r2SCAN+rVV10//rev-vdW-DF2 run on reaction MoCp2Cl2* + B* → MoCp2Cl* + BCl* on Mo(110) (remark: the same calculation in rev-vdW-DF2 missed its lab check; the barrier may be far too high, as the path may not begin at the reactant's lowest pose) finished: activation barrier from reactants adsorbed at infinite separation = 1.76 eV